Task: estimate the HISS result for a Si₂Ge≡Ge• centre near the SiO2/relaxed Si0.25Ge0.75(001) interface (0.9 Å into the Si0.25Ge0.75 from interface 1, total charge -1, reaction: Ge-H + H in a bond of the channel → bare Ge + H2) (remark: one path at one site in one model; the bonds that change differ from those named; the same calculation in HSE06 missed its lab check).
Answer: forward activation energy 0.58 eV, reverse activation energy 0.92 eV and energy change of the reaction (products minus reactants) -0.34 eV

Task: estimate the HSE06 result for a substitutional iridium impurity at the gallium site in ZB GaAs (charge +1, spin 1/2, about C3v symmetry, nucleus: Ga with 4 As at 2.45 to 2.46 Å, 7.02 Å from the atom with the most spin, mean of 3 alike) (remark: sensitive to the k-mesh; rough, as it's sensitive to the k-mesh; the isotropic part lacks core polarization).
Answer: ⁶⁹Ga principal hyperfine coupling constant (smallest in magnitude) 18.0 MHz, ⁶⁹Ga A-tensor eigenvalue of intermediate magnitude 18.1 MHz and ⁶⁹Ga principal hyperfine coupling constant (largest in magnitude) 20.9 MHz

Q: What does LAK on r2SCAN geometries give for a Zn atom (bonded to 4 O; 2.37 Å from the defect) at interstitial H (charge +1; as a hydroxyl; nearest metals Zn at 2.4 Å, Zn at 2.4 Å, Zn at 2.4 Å, Zn at 2.7 Å and Ga at 2.7 Å) in amorphous gallium zinc oxide with an atomic Ga:Zn ratio of 1:1 (remark: such values missed their lab check; a learned potential made the glass)?
A: The nuclear quadrupole coupling constant C_Q of ⁶⁷Zn is -28.2 MHz.

Task: estimate the BEEF-vdW on rev-vdW-DF2 geometries result for an ordered monolayer of the thiol C12H26S (R-SH → RS* + ½ H2, R = dodecyl) on bare Ti(0001) substrate (4.49 molecules per nm², 1 per cell) (remark: not checked against measurements; r2SCAN+rVV10's magnetism here may be an artefact).
Answer: work function of the bare surface 4.54 eV